DFT results

HSE06 predicts that the H-Si pair (Hᵢ–Si(Hf)) in monoclinic hafnium oxide (total magnetization (μB): 0 for q = +1, 1 for q = 0) (remark: one charge is never the lowest (negative U); one vibration describes it poorly; the host also self-traps holes; from an extrapolated curve; such barriers missed their lab check, and real ones can be far lower) has a nonradiative hole capture barrier in the Marcus approximation, charge state 0 before capture of 0.35 eV.

HSE06 predicts that Ti at the Al position in rhombohedral lanthanum aluminate (total magnetization (μB): 0 for q = +1, 1 for q = 0) (remark: such barriers missed their lab check, and real ones can be far lower) has a Marcus barrier for electron capture in charge state +1 of 0.04 eV, a classical hole-capture energy barrier from the crossing of the configuration-coordinate curves, initial charge 0 of 2.30 eV and a nonradiative hole capture barrier in the Marcus approximation, charge state 0 before capture of 2.16 eV.

HISS predicts that Mo at the Ti position in rutile titanium dioxide [P4₂/mnm, no. 136] (total magnetization (μB): 0 for q = +2, 1 for q = +1) (remark: depends on the cell's size; such barriers missed their lab check, and real ones can be far lower) has a Marcus barrier for electron capture in charge state +2 of 0.06 eV.

HSE06 predicts that Sn on Ga's site next to a vacancy of Ga in InGaZnO4 [P2/m] (with its cations ordered, net spin 2 μB at charge 0 and 1 μB at charge -1) (remark: one charge is never the lowest (negative U); the spin is unsure; the carrier changes its orbital on the way; such barriers missed their lab check, and real ones can be far lower) has a Marcus barrier for electron capture in charge state 0 of 0.24 eV and a nonradiative hole capture barrier in the Marcus approximation, charge state -1 before capture of 0.00 eV.

HSE06 predicts that Ge on Ga's site next to a vacancy of N in wurtzite GaN [P63mc] (net spin 0 μB at charge +2 and 1 μB at charge +1, in a metastable form at charge +1) (remark: the pair isn't bound at some charges; such barriers missed their lab check, and real ones can be far lower) has a Marcus barrier for electron capture in charge state +2 of 0.01 eV, a classical hole-capture energy barrier from the crossing of the configuration-coordinate curves, initial charge +1 of 1.03 eV and a nonradiative hole capture barrier in the Marcus approximation, charge state +1 before capture of 0.72 eV.

HSE06 gives C on As's site next to a vacancy of As in zinc-blende GaAs [F-43m] (net spin 1 μB at charge +1 and 0 μB at charge 0) (remark: one charge is never the lowest (negative U); one vibration describes it poorly; from an extrapolated curve; such barriers missed their lab check, and real ones can be far lower) a nonradiative hole capture barrier in the Marcus approximation, charge state 0 before capture of 0.15 eV.

r2SCAN predicts that the vacancy-P pair (Va(C)–P(C)) in 4H-silicon carbide [P6₃mc, no. 186] (C_h–C_k site pair, M(q = +1) = 0 μ_B, M(q = 0) = 1 μ_B) (remark: one charge is never the lowest (negative U); such barriers missed their lab check, and real ones can be far lower) has a Marcus barrier for electron capture in charge state +1 of 0.02 eV and a nonradiative hole capture barrier in the Marcus approximation, charge state 0 before capture of 0.65 eV.

r2SCAN gives Rh at the Hf position in ordered Hf₀.₅Zr₀.₅O₂ [Pc, no. 7] (total magnetization (μB): 0 for q = -1, 1 for q = -2) (remark: such barriers missed their lab check, and real ones can be far lower) a Marcus barrier for electron capture in charge state -1 of 0.02 eV.

DD-r2SCAN predicts that C on Si's site next to Pt on Si's site in diamond cubic Si [Fd-3m] (net spin 0 μB at charge 0 and 1 μB at charge -1) (remark: such barriers missed their lab check, and real ones can be far lower) has a Marcus barrier for electron capture in charge state 0 of 0.04 eV and a nonradiative hole capture barrier in the Marcus approximation, charge state -1 before capture of 1.57 eV.

DD-r2SCAN predicts that a divacancy (V2) (Va(Ge)–Va(Ge)) in diamond-cubic germanium [Fd3̄m, no. 227] (total magnetization (μB): 1 for q = -1, 2 for q = -2) (remark: the spin is unsure; a lower electronic state was found; less sure for a partly filled level; depends on the cell's size; other motions may carry the capture; such barriers missed their lab check, and real ones can be far lower) has a nonradiative hole capture barrier in the Marcus approximation, charge state -2 before capture of 0.94 eV.

HSE06 gives F on O's site next to a vacancy of Zn in wurtzite ZnO [P63mc] (net spin 2 μB at charge +1 and 1 μB at charge 0) (remark: the carrier changes its orbital on the way; such barriers missed their lab check, and real ones can be far lower) a Marcus barrier for electron capture in charge state +1 of 0.90 eV, a classical hole-capture energy barrier from the crossing of the configuration-coordinate curves, initial charge 0 of 0.02 eV and a nonradiative hole capture barrier in the Marcus approximation, charge state 0 before capture of 0.03 eV.

HISS predicts that the Zr-S pair (Zr(Si)–S(O)) in quartz (silica) [P3₂21, no. 154] (net spin moment: 0 μB for charge +2, 1 μB for charge +1, metastable defect configuration for charge +1) (remark: it has rearranged away from the named sites; a lower electronic state was found; the carrier changes its orbital on the way; one vibration describes it poorly; such barriers missed their lab check, and real ones can be far lower) has a Marcus barrier for electron capture in charge state +2 of 0.74 eV, a classical hole-capture energy barrier from the crossing of the configuration-coordinate curves, initial charge +1 of 0.46 eV and a nonradiative hole capture barrier in the Marcus approximation, charge state +1 before capture of 0.13 eV.

r2SCAN predicts that Cr at the Zn position in zinc blende ZnSe (total magnetization (μB): 3 for q = +1, 4 for q = 0) (remark: such barriers missed their lab check, and real ones can be far lower) has a Marcus barrier for electron capture in charge state +1 of 1.10 eV and a nonradiative hole capture barrier in the Marcus approximation, charge state 0 before capture of 0.04 eV.

HSE06 gives the vacancy-Mo pair (Va(In)–Mo(In)) in bixbyite indium oxide [Ia3̄, no. 206] (first In site 6-coordinate by O, mean 2.18 Å, second In site 6-coordinate by O, mean 2.19 Å, spin-only moments 1 μB (charge +1) and 0 μB (charge 0)) (remark: one charge is never the lowest (negative U); the carrier changes its orbital on the way; the host also self-traps holes; such barriers missed their lab check, and real ones can be far lower) a nonradiative hole capture barrier in the Marcus approximation, charge state 0 before capture of 0.00 eV.

r2SCAN gives Tc on Zr's site in monoclinic ZrO2 [P21/c] (net spin 1 μB at charge -2 and 2 μB at charge -3) (remark: the spin is unsure; a lower electronic state was found; one charge is never the lowest (negative U); one vibration describes it poorly; one charge would lose its carrier to a band; the host also self-traps holes; from an extrapolated curve; such barriers missed their lab check, and real ones can be far lower) a nonradiative hole capture barrier in the Marcus approximation, charge state -3 before capture of 0.82 eV.

HSE06 predicts that Li on Ga's site next to a vacancy of O in beta-Ga2O3 [C2/m] (on the Ga site with 4 O neighbours at a mean 1.84 Å and the O site with 3 Ga neighbours at a mean 1.91 Å, net spin 2 μB at charge +2 and 1 μB at charge +1) (remark: the carrier changes its orbital on the way; from an extrapolated curve; such barriers missed their lab check, and real ones can be far lower) has a Marcus barrier for electron capture in charge state +2 of 1.17 eV.

r2SCAN gives vanadium at the Zn position in zinc blende ZnS [F4̄3m, no. 216] (total magnetization (μB): 2 for q = +1, 3 for q = 0) (remark: such barriers missed their lab check, and real ones can be far lower) a Marcus barrier for electron capture in charge state +1 of 0.35 eV, a classical hole-capture energy barrier from the crossing of the configuration-coordinate curves, initial charge 0 of 0.71 eV and a nonradiative hole capture barrier in the Marcus approximation, charge state 0 before capture of 0.66 eV.

HISS gives P at the N position in w-aluminum nitride (total magnetization (μB): 0 for q = +4, 1 for q = +3) (remark: it has rearranged away from the named sites; the same atoms are lower as another defect; a lower electronic state was found; an unsure charge correction; one vibration describes it poorly; such barriers missed their lab check, and real ones can be far lower) a Marcus barrier for electron capture in charge state +4 of 1.66 eV, a classical hole-capture energy barrier from the crossing of the configuration-coordinate curves, initial charge +3 of 0.52 eV and a nonradiative hole capture barrier in the Marcus approximation, charge state +3 before capture of 0.32 eV.

HSE06 gives N at the O position in hexagonal lanthanum oxide [P3̄m1, no. 164] (net spin moment: 0 μB for charge +1, 1 μB for charge 0, metastable defect configuration for charge 0) (remark: one charge is never the lowest (negative U); the host also self-traps holes; such barriers missed their lab check, and real ones can be far lower) a nonradiative hole capture barrier in the Marcus approximation, charge state 0 before capture of 2.44 eV.

DD-r2SCAN predicts that Cr at the B position in c-boron arsenide (total magnetization (μB): 3 for q = 0, 4 for q = -1) (remark: such barriers missed their lab check, and real ones can be far lower) has a Marcus barrier for electron capture in charge state 0 of 0.42 eV and a nonradiative hole capture barrier in the Marcus approximation, charge state -1 before capture of 1.65 eV.

HSE06 gives Sb at the Cd position in zinc blende cadmium telluride (total magnetization (μB): 0 for q = +1, 1 for q = 0) (remark: other motions may carry the capture; one vibration describes it poorly; from an extrapolated curve; such barriers missed their lab check, and real ones can be far lower) a nonradiative hole capture barrier in the Marcus approximation, charge state 0 before capture of 0.14 eV.

HISS predicts that Co at the Mg position in rock salt magnesium oxide (net spin moment: 0 μB for charge +1, 1 μB for charge 0, metastable defect configuration for charge 0) (remark: the spin is unsure; a lower electronic state was found; a real capture probably passes through an excited state; such barriers missed their lab check, and real ones can be far lower) has a Marcus barrier for electron capture in charge state +1 of 1.60 eV, a classical hole-capture energy barrier from the crossing of the configuration-coordinate curves, initial charge 0 of 0.21 eV and a nonradiative hole capture barrier in the Marcus approximation, charge state 0 before capture of 0.14 eV.

HISS gives the NV center (Va(C)–N(C)) in cubic diamond (carbon) (total magnetization (μB): 2 for q = -1, 1 for q = -2) (remark: such barriers missed their lab check, and real ones can be far lower) a Marcus barrier for electron capture in charge state -1 of 0.54 eV.

HSE06 gives an Al-on-As antisite in cubic aluminum arsenide (total magnetization (μB): 3 for q = +1, 2 for q = 0) (remark: the carrier changes its orbital on the way; such barriers missed their lab check, and real ones can be far lower) a Marcus barrier for electron capture in charge state +1 of 0.91 eV and a nonradiative hole capture barrier in the Marcus approximation, charge state 0 before capture of 0.17 eV.